DFT results

formula, symmetry, system, functional, remark, result, measured
Bi2ScSe4, "R-3m, no. 166", -, r2SCAN meta-GGA, -, DOS within ~0.2 eV of E_F 0.439 states/eV per atom, -
Al5RuCuCo2Pt, "Cm, no. 8", -, r2SCAN meta-GGA, -, DOS within ~0.2 eV of E_F 0.558 states/eV per atom, -
HfNbB2, "Amm2, no. 38", -, OFR2, -, formation energy from the elements -0.8 eV per atom, -
orthorhombic silicon disulfide, -, uniaxial strain ∥ [001]: +2%, LC-ωPBE, -, calculated band gap E_g 9.2 eV, -
Pd2InSn, Pmmm, -, TPSS, doubtful: it includes the strain energy of another functional's geometry, formation energy from the elements -0.4 eV per atom, -
Mn2NiMg3, P4/mmm, -, MACE-MPA-0 (machine-learned potential), -, formation energy from the elements 0.1 eV per atom, -
In3LuC3, "P6_3/mmc, no. 194", -, WC, -, calculated minimum direct energy gap 0.279 eV, -
CaAu2Se4, I41/a, at 1 GPa, HSE06 hybrid DFT, -, strong-absorption onset (α = 10 μm⁻¹) 1.573 eV; R(589 nm) 42.36 %; refractive index at 589 nm 3.805; absorption index k at 589 nm 1.821; refractive index at 193 nm 2.016; absorption index k at 193 nm 1.947, -
Sc2LaSi4, "Immm, no. 71", under biaxial strain of -1% in the (001) plane, r2SCAN meta-GGA, -, lattice constant a 3.795 Å; length of lattice vector b 4.182 Å; c lattice constant 17.06 Å; D_calc 4.185 g/cm³; average nearest-neighbour interatomic distance 2.584 Å; shortest Sc nearest-neighbour distance 2.733 Å, -
C6H5I2N, P212121, -1% biaxial strain in the (010) plane, r2SCAN+D3(BJ)-ATM, -, E(ε) − E(0) 0.133 meV/atom; average of the two in-plane principal stresses (tension taken as positive) -0.118 GPa, -
Co3RhSc4, "P4/mmm, no. 123", -, r2SCAN meta-GGA, "doubtful: the average over energy may be far from the value at the Fermi level itself, and can even change the other way", DOS within ~0.2 eV of E_F 0.418 states/eV per atom, -
U2O2Te, "I4/mmm, no. 139", -, DFT (PBEsol), -, atomic volume 18 Å³/atom, -
RuPbBaGe2, "I4mm, no. 107", -, DFT (PBEsol), -, B_0 80 GPa, -
Cu3NiTi8, "P4/mmm, no. 123", -, r2SCAN meta-GGA, -, DOS within ~0.4 eV of E_F 0.679 states/eV per atom, -
Ga2NiBa, "Cmcm, no. 63", -, DFT (PBEsol), -, atomic volume 21 Å³/atom, -
sodium phosphide, "Pm-3m, no. 221", -, optB88-vdW, -, calculated band gap E_g 0.4 eV, -
LiMnAu2, Fm-3m, -, SevenNet-l3i5 (machine-learned potential), without LO-TO splitting, ω_max(Γ) 375 cm⁻¹, -
AuS2Cl, C2221, "+1% uniaxial strain along [100], other dimensions held", r2SCAN+D3(BJ), -, calculated minimum direct energy gap 1.221 eV, -
Al2SrP2, "P6_3/mmc, no. 194", -, PBEsol+D3, -, B_0 69 GPa, -
PdNi2Pt4Fe, "Pm, no. 6", -, MGGAC, -, DOS within ~0.2 eV of E_F 0.638 states/eV per atom; near-E_F spin polarization -39.79 %; highest spin magnetic moment among all atomic sites 3.386 μ_B, -
lead metatantalate, "P4/mmm, no. 123", -, HSE06 hybrid DFT, -, calculated band gap E_g 3.4 eV, -
Al3NiAg2Mo2, "P4mm, no. 99", -, HISS, -, net spin moment 0.4 μB per atom, -
Pt7Co, "I4/mmm, no. 139", under biaxial strain of -0.8% in the (001) plane, SOGGA, -, DOS within ~0.2 eV of E_F 1.350 states/eV per atom; near-E_F spin polarization -21.03 %; highest spin magnetic moment among all atomic sites 2.012 μ_B; E(ε) − E(0) 2.228 meV/atom; average of the two in-plane principal stresses (tension taken as positive) -3.015 GPa, -
ZnS, P63mc, +2.4% uniaxial strain along [11-20], DFT (PBEsol), -, direction-averaged hole mass m_h (harmonic mean) 0.506 m0; E(ε) − E(0) 3.031 meV/atom; σ_uniaxial (tensile > 0) 2.145 GPa, unstrained ZnS (phase not stated): hole mass 0.57 m_e (weighted average)